Calculated properties

formula, symmetry, system, measured, functional, result
RbI₃, Pnma, -, formation enthalpy -82.8 kcal/mol (298 K), r2SCAN+rVV10, ΔHf -0.91 eV per atom
Au₅Cd₈O₂, I4/mmm, -, -, DFT (r2SCAN), calculated density 12.01 g/cm^3; ΔE vs. competing phases 59 meV per atom; cohesion energy 2.52 eV per atom; electronic DOS g(EF) 0.20 per eV per atom
Bi₂O₂S, Pnnm, -, -, r2SCAN+rVV10, highest hole effective mass in any crystal direction 21.49 m_0; energy separation to the next band at the valence band maximum 0.04 eV; closest approach in energy of the next band to the lowest conduction band in the vicinity of the CBM 0.62 eV; smallest separation ΔE_min to the next band for near-edge hole states 0.00 eV
LiPF₆, R3̄, -, -, r2SCAN+rVV10, mean atomic volume 13.0 Å³/atom
CsSrBiO₃, P3̄m1, temperature: 300, -, Boltzmann equation in r2SCAN, "average lattice thermal conductivity at 300 K (r2SCAN) 2.29 W/m·K; minimum principal component of κph(300 K) from the BTE at the r²SCAN level 2.08 W/m·K; r2SCAN Boltzmann-transport lattice thermal conductivity anisotropy (highest/lowest direction) at 300 K 1.31; mean ratio of phonon line width to phonon frequency at 300 K (DFT-BTE, r2SCAN) 3.9 %; relative coherence contribution to the lattice thermal conductivity at 300 K (BTE, r2SCAN) 11 %"
NaBa(CO₃)F, P6̄m2, -, -, "r2SCAN, for one domain at 0 K", absolute value of the piezoelectric charge constant d33 along the c axis 0.0 pC/N
PrRh₂IrB₂, Cmmm, -, -, "r2SCAN+rVV10, from the Fermi surface", average plasma frequency ωp 4.75 eV
K₂TeI₂Br₄, I4/m, -, -, r2SCAN+rVV10, ΔHf -1.04 eV per atom